DFT (PBEsol) run on diffusion of the pair of substitutional Mg and a vacancy on Ni sites along the (110) twin boundary in MnP-type NiSi (remark: not checked against measurements; the defect's lowest form includes an antisite, and might come apart) finished: segregation energy from the same defect in bulk NiSi (negative if bound) = -1.48 eV
PBEsol on r2SCAN geometries run on substitutional Bi on the W site in amorphous W₃₆Si₁₄N₅₀, averaged over sites (remark: not checked against measurements; a learned potential made the glass; only 1 site gave a value; sites were chosen for an easy hop of the host's atom) finished: binding energy to a neighbouring W vacancy (positive if they attract) = 0.85 eV, activation energy of the vacancy hop relative to W's own (barrier difference less binding) = -0.56 eV
DD-PBE0 on HSE06 geometries run on monoclinic hafnium oxide [P2₁/c], pair made of a zirconium substitutional on hafnium and an aluminum substitutional on hafnium (Zr_Hf–Al_Hf), charge 0, spin 1/2, about C1 symmetry, nucleus: Al with 6 O at 1.85 to 2.12 Å, part of the defect, 2.12 Å from the atom with the most spin (remark: a lower, rearranged state exists) finished: quadrupole coupling eQVzz/h of ²⁷Al = 6.48 MHz, net spin on the atom (in its Voronoi cell) = -0.007 electrons
DFT (r2SCAN) run on cobalt aluminide [Pm3̄m], shear plane (112), shear direction [1̄1̄1], remaining stresses zero (remark: not checked against measurements) finished: engineering shear strain at the peak stress = 28 %
r2SCAN+rVV10 run on α-cristobalite SiO2(101) with 4.9 single silanols per nm², band of the Si-O stretch of O bonded to Hf and Si (mixed with the Hf-O stretch of O bonded to Hf and Si; one mode per cell) at the reacting site before the step O-HfCl3* + H2O2 → O-HfCl2(OOH)* + HCl (earlier: HfCl4 binds at O-H and loses Cl as HCl), 1.6 nm² cell (remark: not checked against measurements) finished: infrared intensity (per cell, field normal to the surface) = 340 km/mol
HSE06 on r2SCAN geometries run on amorphous phase of In-Ga-Zn-O with 3:2:1 cation stoichiometry, O atom (bonded to 1 In and 2 Zn; 3.81 Å from the defect) at interstitial H (charge -1; as a hydroxyl; nearest metals Ga at 2.4 Å, Ga at 2.5 Å, Zn at 2.5 Å, In at 2.7 Å and In at 2.7 Å) (remark: such values missed their lab check; a learned potential made the glass; it may ionize in a larger cell; metals trap two of the electrons, and in HSE06 such forms are almost never as stable as charge +1) finished: quadrupole coupling C_Q of ¹⁷O = 4.90 MHz
PBEsol on rescaled r2SCAN geometries run on tungsten carbide [P6̄m2], V_W–Ar complex (remark: not checked against measurements; the small cell strains the interstitial, raising its energy) finished: log10 of the vacancies per host atom needed to trap half of the Ar (100 °C) = -119.1, log10 of the vacancies per host atom needed to trap half of the Ar (400 °C) = -66.3, log10 of the vacancies per host atom needed to trap half of the Ar (800 °C) = -41.8
LAK on r2SCAN geometries run on c-SrTiO₃:Y (Pm-3m) with Y_Sr on 12.5% of Sr sites, 2.1×10²¹ cm⁻³, regularly spaced neutral dopants, constrained to the pristine r2SCAN cell, no SO coupling (remark: not checked against measurements; forms that distort the whole host were lower) finished: band velocity relative to the undoped band's (corrected for the array's band folding, at the Fermi surface) = 0.96, spectral weight kept by the unfolded band (at the Fermi surface) = 99 %, share of the band on Y (at the Fermi surface) = 0.6 %, share of the band on the replaced atom before doping (at the Fermi surface) = 0.1 %
DFT (r2SCAN) run on rutile GeO2 [P42/mnm], F on O's site next to Ga on Ge's site, charge 0 (remark: such values missed their lab check) finished: initial-state O 1s binding-energy shift from the perfect crystal (mean over 2 atoms 2.9 Å from the defect's centre, the 2nd highest in value of 3 sorts there) = 0.09 eV, initial-state O 1s binding-energy shift from the perfect crystal (mean over 2 atoms 2.9 Å from the defect's centre, the highest in value of 3 sorts there) = 0.16 eV, initial-state O 1s binding-energy shift from the perfect crystal (mean over 2 atoms 3.5 Å from the defect's centre) = 0.17 eV, initial-state O 1s binding-energy shift from the perfect crystal (one atom 3.6 Å from the defect's centre) = 0.11 eV, initial-state Ge 2p binding-energy shift from the perfect crystal (one atom 3.6 Å from the defect's centre) = -0.22 eV, initial-state O 1s binding-energy shift from the perfect crystal (one atom 4.6 Å from the defect's centre) = 0.33 eV
RPBE//rev-vdW-DF2 run on the reaction Ru(C6H6)(tmm)* → Ru(CH2C(CH)CH2)(C6H6)* + H* on Ru(0001) precovered with 3.1 tmm per nm², 1.59 nm² cell, tmm: trimethylenemethane (remark: the reactant is unbound in this method, so this means little) finished: activation barrier from the adsorbed reactant = 3.23 eV
r2SCAN+rVV10 on r2SCAN geometries run on silicon carbide [P6₃mc], cleavage along the (101̄4) plane, 4H structure, cleavage across a 0.16 Å interplanar gap, exposing silicon on one face and carbon on the other (remark: not checked against measurements; may depend on the slab's thickness) finished: relaxed work of separation (both faces together, in the 1×1 cell) = 7.20 J/m², rigid work of separation (both faces together, unrelaxed) = 9.92 J/m²
DFT (r2SCAN) run on amorphous In-Ga-Zn oxide (In:Ga:Zn = 2:3:1), Ga atom (with a share of the trapped electrons; neighbours O at 1.87, 1.89 and 1.90 Å; nearest metal Ga at 2.60 Å; 1.55 Å from the defect) at an O vacancy with one H 2.1 Å away (charge -1; as H on metal; the missing O was bonded to 1 In and 2 Ga; the metals nearest to the vacant site are Ga at 1.6 Å, Ga at 1.6 Å, In at 2.3 Å, Ga at 3.5 Å and Ga at 3.8 Å) (remark: not checked against measurements; a learned potential made the glass; metals trap two of the electrons, and in HSE06 such forms are almost never as stable as charge +1; without the cell's charged background, about 0.2 eV higher per unit of positive charge; with the core hole its sign may differ) finished: initial-state Ga 1s binding-energy shift (relative to its element's mean in the defect-free film) = 0.04 eV, initial-state Ga 1s binding-energy shift (relative to the same atom without the defect) = 0.26 eV
r2SCAN ΔSCF on r2SCAN+rVV10 geometries run on uncovered (0001) face of cobalt, surface Co atom (bonded to 9 Co, and to 2 C and Co of the adsorbate; 0.2 Å above the adsorbate-free surface's top heavy atom; one of 2 alike) beside intact adsorbed CoCp2, surface coverage 1.19 nm⁻² (remark: its lab check passed, but had no case like this; partly dissociated, with a bond stretched by over 18%; its calibration, in a metal, may not carry over; at best metastable, as a reacted form is lower; about the mean of a spin-split line) finished: core-level Co 2p3/2 binding energy (from the Fermi level, calibrated to one measured line) = 778.33 eV
r2SCAN on HSE06 geometries run on c-silicon, sulfur at a substitutional site (S_Si), charge +1, spin 1/2, about Td symmetry, nucleus: Si with 4 Si at 2.34 to 2.37 Å, 2.34 Å from the atom with the most spin, mean of 12 alike (remark: the isotropic part lacks core polarization) finished: isotropic ²⁹Si hyperfine coupling a = 6.50 MHz, axial ²⁹Si hyperfine coupling b (A∥ = a + 2b) = 0.29 MHz
r2SCAN+rVV10//rev-vdW-DF2 run on the reaction Zn(C2H5)2* → Zn(C2H5)* + C2H5* on Ir(111) precovered with 3.1 acac per nm², 1.61 nm² cell, acac: acetylacetonate (remark: the same calculation in rev-vdW-DF2 missed its lab check on clean surfaces' barriers; the layer has a lower arrangement that the search missed; the layer rearranges into a higher form than its reference, and a lower one may exist; the search may have missed a lower arrangement of the layer; getting through the layer probably has a higher barrier) finished: energy of the transition state relative to the gas-phase reactant = -0.43 eV
DD-r2SCAN run on alpha-Al2O3 [R-3c], Hf on Al's site next to Zn on Al's site, in its lowest form at each charge (remark: the supercell may bias an open shell's anisotropy; not checked against measurements) finished: lowest principal value of the elastic dipole (positive if it expands the crystal) (charge +1, Fermi level at the valence band top) = 23.2 eV, middle principal value of the elastic dipole (positive if it expands the crystal) (charge +1, Fermi level at the valence band top) = 27.4 eV, highest principal value of the elastic dipole (positive if it expands the crystal) (charge +1, Fermi level at the valence band top) = 30.6 eV
DFT (r2SCAN) run on Ag at the coincidence interface of Rh(111) with β-Si3N4(0001), substituting on the most open Rh site, one solute atom per 1.56 nm², matched at 25:3 surface cells, rotated by 30°, Si3N4 strained by 2% and 2% (remark: not checked against measurements; an idealized interface, with no sites tried inside the Si3N4) finished: segregation energy from a substitutional site in bulk Rh (negative if bound) = -1.00 eV
r2SCAN+rVV10 run on CuCl(110), ligand transfer Cl* + Sn(acac)2 → acac* + SnCl(acac), which hands acac to a top Cu atom (originally bonded to 3 Cl), 1.60 nm² cell (remark: this method missed its lab check on barriers; a higher saddle may lie on the way; a lower path may exist; the saddle may be that of another motion; the whole slab distorted, so it may not be the real surface) finished: activation barrier (from the adsorbed state) = 1.58 eV, transition-state energy (relative to the separated reactants) = 0.17 eV, reverse barrier (from the adsorbed products) = 0.77 eV
RPBE//rev-vdW-DF2 run on the reaction CHC* → C2* + H* on Rh(100) finished: activation barrier from the adsorbed reactant = 1.55 eV
DFT (r2SCAN) run on non-crystalline Ga-Zn oxide of metal composition Ga:Zn = 1:1, Zn atom (bonded to 4 O; 3.66 Å from the defect) at an O vacancy (charge 0; the missing O was bonded to 2 Ga and 1 Zn; nearest metals Ga at 1.2 Å, Ga at 1.6 Å, Zn at 2.1 Å, Zn at 2.8 Å and Ga at 3.2 Å) (remark: not checked against measurements; a learned potential made the glass; with the core hole its sign may differ) finished: initial-state Zn 1s binding-energy shift (relative to its element's mean in the defect-free film) = -0.03 eV, initial-state Zn 1s binding-energy shift (relative to the same atom without the defect) = 0.00 eV
r2SCAN+rVV10 run on hydroxylated bixbyite In₂O₃(111) with 3.4 bridging OH/nm², reaction O-H* + InCl3 → O-InCl2* + HCl (first ligand exchange), 1.78 nm² simulation cell (remark: this method missed its lab check on barriers; a barrierless path may exist; a higher saddle may lie on the way; the saddle may be that of another motion) finished: activation barrier (from the adsorbed state) = 1.76 eV, transition-state energy (relative to the separated reactants) = -1.06 eV, overall barrier (largest rise from any state to a later one, desorption included) = 2.26 eV
CCSD(T)//ωB97X-D3(BJ) run on abstraction reaction Ta(CH₃)₃Cl₂ + H → Ta(CH₂)(CH₃)₂Cl₂ + H₂ in the gas phase (remark: the same calculation in ωB97M-V missed its lab check on transition metals' reaction enthalpies) finished: reaction enthalpy at 298 K = -27.3 kJ/mol
HSE06 on r2SCAN geometries run on amorphous In-Ga-Zn oxide (In:Ga:Zn = 1:4:1), O atom (bonded to 2 Ga and 1 Zn at 1.80 to 1.94 Å), defect-free, quenched sample 6 (remark: such values missed their lab check; a learned potential made the glass) finished: quadrupole coupling C_Q of ¹⁷O = 4.55 MHz
HISS run on V_As–F complex near the Al₂O₃/cation-terminated In₀.₅Ga₀.₅As(001) interface, 7.9 Å into the In₀.₅Ga₀.₅As from interface 1, its upper cation-terminated (001) face against Al₂O₃ (remark: one site in one model; a metastable level in HSE06; the same calculation in HSE06 missed its lab check) finished: transition level above valence band of In0.5Ga0.5As (+2/+1) = 0.81 eV, transition level above valence band of In0.5Ga0.5As (+1/0) = 0.19 eV
rev-vdW-DF2 on r2SCAN+rVV10 geometries run on a-CaMgSi₂O₆, reaction Si-O + NH3 → Si-NH2 + H-O of one molecule with one Si-O bond, at one 1.6 Å bond picked as typical, with the attacked Si bonded to 4 O, and the leaving O to 1 Si, 1 Mg and 1 Ca at angles of 118° and 144° to the bond (remark: barely checked against measurements; a learned potential made the glass; other bonds change too; probably about 0.2 eV too low, to judge by coupled cluster on molecules; the search is unsure in glasses with a metal; includes the molecule's move from another atom, where it may react more easily; leaves out any barrier to the bond's final parting) finished: activation barrier (from the molecule's lowest state beside the bond) = 1.47 eV
DFT (r2SCAN) run on purple plague [Fm3̄m], nickel diffusing by the vacancy mechanism, substitutional on the Al site, paired with an Al vacancy, chemical potentials limited by the elemental phases or spontaneous vacancy formation, competing compounds neglected (remark: this method missed its lab check; an upper bound; diffusion in real samples may be far faster) finished: activation energy of diffusion with equilibrium vacancies (Au-rich) = 1.93 eV, activation energy of diffusion with equilibrium vacancies (Al-rich) = 2.65 eV
LAK on r2SCAN geometries run on non-crystalline In-Ga oxide of metal composition In:Ga = 1:5, Ga atom (bonded to 4 O; 3.00 Å from the defect) at an O vacancy with one H 3.2 Å away (charge -1; as H on metal; the missing O was bonded to 3 Ga; the metals nearest to the vacant site are Ga at 1.6 Å, In at 1.8 Å, Ga at 2.1 Å, Ga at 3.1 Å and Ga at 3.4 Å) (remark: such values missed their lab check; a learned potential made the glass; metals trap two of the electrons, and in HSE06 such forms are almost never as stable as charge +1) finished: quadrupole coupling C_Q of ⁷¹Ga = -19.6 MHz
DFT (r2SCAN) run on antipolar orthorhombic (Pbca) Hf0.25Zr0.75O2 with Gd on 6.25% of the cation sites and compensating vacancies on 1.56% of the O sites, stress-free, one quasi-random Zr23Hf7Gd2O63 cell (remark: not checked against measurements) finished: energy relative to the polar Pca21 phase = -7.2 meV per formula unit
DFT (r2SCAN) run on RuSi [Pm-3m], Sn migration by the interstitial mechanism (remark: not checked against measurements) finished: migration barrier (in all three dimensions) = 3.18 eV, solution energy at the highest saddle (against bulk Sn) = 11.68 eV
HSE06 ΔSCF on r2SCAN+rVV10 geometries run on chlorinated rutile TiO2(110), with 2.6 terminal Cl and 2.6 bridging Cl per nm², O atom (bonded to Ru, and to Ti of the surface; one of 2 alike) of intact adsorbed RuO4, surface coverage 0.87 nm⁻² (remark: its lab check passed, but had no case like this; less sure, as electrons probably drifted into a level that the hole pulls down) finished: core-level O 1s binding energy (from the vacuum level of the adsorbate-free surface, calibrated to one measured line) = 538.38 eV, core-level O 1s binding-energy shift (relative to the substrate's own line) = 1.70 eV
harmonic transition-state theory on RPBE//rev-vdW-DF2 run on the reaction cyclo[C(CH3)(SiI2)CHCHCHCH]* → (MeCp)* + SiI2* on Si-terminated HfSi(210) (axes b < c < a) finished: log10 of the forward rate constant in s⁻¹ (200 °C) = 6.1, log10 of the forward rate constant in s⁻¹ (300 °C) = 7.4, log10 of the forward rate constant in s⁻¹ (400 °C) = 8.3, log10 of the backward rate constant in s⁻¹ (300 °C, per site at unit coverages) = -1.8
ωB97M-V/C-PCM//B3LYP-D4 run on H₂O + SnF₃(OSi(OH)₃) → Si(OH)₄ + SnF₃(OH) (in water), 1 molar in pure water, molecules treated as undissociated, explicit solvent omitted (remark: checked against only a few measurements) finished: Gibbs energy of reaction at 25 °C = -7.7 kJ/mol